r2SCAN+rVV10 predicts that a vertical WSSe/SnS2 heterostructure of monolayers has a binding energy of 15.0 meV/Å², a spacing of 3.50 Å and an interface dipole of -0.0557 eV.

r2SCAN+rVV10 predicts that monolayer ZrS2 on graphite has a unrelaxed work of separation of 0.309 J/m², a spacing of 3.36 Å, a work function of the contact of 4.35 eV and a change of vacuum level on adding the sheet of 0.963 eV.

r2SCAN+rVV10 predicts that the YZn (110)/SiC (110) [F-43m] interface (remark: this method failed a lab check: work of separation) has a work of separation of 3.08 J/m².

r2SCAN+rVV10 with HSE06 band edges gives P4/nbm BaAl2Te4(100) on C2/c Y2SiO5(20-1) a valence offset (film less substrate) of 2.35 eV and a conduction offset (film less substrate) of -2.20 eV.

r2SCAN+rVV10 predicts that the BiFeO3 (11-20)/MgAl2O4 (110) interface has a work of separation of 2.84 J/m², a shortest distance across of 1.81 Å and an interface dipole of 0.164 eV.

r2SCAN+rVV10 with HSE06 band edges gives an Os (0001)/rock salt-type MgO (110) stack an electron barrier of 3.08 eV.

r2SCAN+rVV10 predicts that P42/mnm MgF2(110) on F-43m TbNiSb(110) has a work of separation of 1.20 J/m², a shortest distance across of 2.21 Å and an interface dipole of 0.391 eV.

r2SCAN+rVV10 predicts that the Al (111)/MoC (11-20) interface, lattice match 3 has a work of separation of 3.78 J/m², a shortest distance across of 2.08 Å and a contact potential of -0.125 eV.

r2SCAN+rVV10 predicts that the MoC (10-10)/trigonal La2O3 (01-11) interface, lattice match 3 has a shortest distance across of 1.35 Å and an interface dipole of 1.94 eV.

r2SCAN+rVV10 gives bilayer Zr5P2S4 (remark: this method failed a lab check: work of separation) a work of separation of 0.371 J/m².

r2SCAN+rVV10 predicts that the SrMg (110)/Au (111) interface, lattice match 3 has a work of separation of 2.42 J/m², a shortest distance across of 2.60 Å and a contact potential of -2.27 eV.

r2SCAN+rVV10 predicts that the ErAs (100)/AgI (100) interface has a shortest distance across of 2.53 Å and an interface dipole of -0.538 eV.

r2SCAN+rVV10 predicts that the AlInP2 (100) [zincblende (110)]/Si (110) interface, lattice match 3 has a work of separation of 2.75 J/m², a shortest distance across of 2.27 Å and an interface dipole of -0.284 eV.

r2SCAN+rVV10 with HSE06 band edges gives a vertical ZrS3/InSe heterostructure of monolayers an electron barrier from the lower sheet into the upper of -0.508 eV.

r2SCAN+rVV10 with HSE06 band edges predicts that ML antimonene on a Ti (10-10) electrode (remark: the sheet didn't stay whole; this method failed a lab check: a barrier's change between two contacts, against spectra) has an electron barrier of 1.12 eV and a hole barrier of 0.347 eV.

HSE06 with r2SCAN's spin-orbit shift gives a vertical GeI2/PtSSe heterostructure of monolayers a theoretical lower sheet's gap of 2.11 eV and a theoretical upper sheet's gap of 2.66 eV.

r2SCAN+rVV10 predicts that the Na (100)/Cu3Ge (001) interface has a work of separation of 1.25 J/m², a shortest distance across of 2.71 Å and a contact potential of -2.05 eV.

r2SCAN+rVV10 with HSE06 band edges predicts that Pnma ZrPtGe(001) on P42/mnm TiO2(110) (remark: this method failed a lab check: a barrier's change between two metals on one substrate) has an electron barrier of 0.424 eV and a hole barrier of 2.95 eV.

r2SCAN+rVV10 with HSE06 band edges gives Fm-3m Pt(110) on I-42m Ag2BaGeS4(100) (remark: this method failed a lab check: a barrier's change between two metals on one substrate) an electron barrier of 1.27 eV and a hole barrier of 0.360 eV.

r2SCAN+rVV10 predicts that Pbam Bi2Al4O9(100) on F-43m InP(110) has a work of separation of 0.644 J/m², a shortest distance across of 2.10 Å and an interface dipole of -1.21 eV.

r2SCAN+rVV10 gives the NbP (101)/CaCO3 (21-34) interface (remark: this method failed a lab check: work of separation) a work of separation of 0.923 J/m².

dielectric-dependent PBE0 gives amorphous B0.7Ba0.3O1.35 on GaN (remark: a learned potential made the glass) a theoretical insulator gap of 7.67 eV.

HSE06 with r2SCAN's spin-orbit shift gives Mo0.25W0.75Te2 on HfS2 (remark: unreliable, as it has next to no gap) a theoretical lower sheet's gap of 2.01 eV and a theoretical upper sheet's gap of 1.22 eV.

r2SCAN+rVV10 predicts that Pm-3m PrHg(100) on P41212 MgAs4(100), fit 3 has a shortest distance across of 2.86 Å.